[r2SCAN+D4] ordered CdSe0.6Te0.4 (Cm), P_Te (site 1 of 2), 1 in 6 (remark: doubtful): total spin magnetic moment of the cell = 0.402 μ_B, highest spin moment of any atom = 0.065 μ_B
[PBEsol+U] Cs2V5O13 (I4mm), neutral Vac_O (site 4 of 4), 40-atom cell: total spin magnetic moment of the cell = 2 μ_B, highest spin moment of any atom = 0.935 μ_B
[r²SCAN] MnS2, Fe substituting for Mn in a sheet, 14.3% Fe (remark: doubtful: the moment doesn't fit the electron count, so bands are partly filled on this k-mesh): total spin magnetic moment of the cell = 19.85 μ_B, highest spin moment of any atom = 3.088 μ_B
[r2SCAN+rVV10] CsRbIn2O2 (Cm), neutral H_i, 36-atom cell: total spin magnetic moment of the cell = 1 μ_B, highest spin moment of any atom = 0.103 μ_B
[GGA-PBEsol] AgRhGeS4 (Imma), P_S (next to 1 Ag, 1 Ge and 2 Rh), 1 in 16 (remark: doubtful): total spin magnetic moment of the cell = 0.444 μ_B, highest spin moment of any atom = 0.070 μ_B
[PBEsol+SOC] ScZnCrO4 (Imma), F substituting for O (next to 2 Cr, 1 Sc and 1 Zn), 1 in 16 (remark: doubtful): total spin magnetic moment of the cell = 0.012 μ_B, highest spin moment of any atom = 2.900 μ_B, largest magnitude of the atomic orbital moment μL = 0.032 μ_B
[r²SCAN] Fr2CdSe2 (Ibam), neutral V_Cd, 30-atom cell: total spin magnetic moment of the cell = 2 μ_B, highest spin moment of any atom = 0.330 μ_B
[r2SCAN+D3(BJ)-ATM] tolovkite (IrSbS), Br_S, 1 in 8 (remark: doubtful: the moment doesn't fit the electron count, so bands are partly filled on this k-mesh): total spin magnetic moment of the cell = 0.777 μ_B, highest spin moment of any atom = 0.087 μ_B